{"compound": "rhombohedral Y₂ZnGeO₆", "space_group": "R3̄, no. 148", "method": "SevenNet-0 (machine-learned potential)", "formation energy per atom [eV/atom]": -2.55}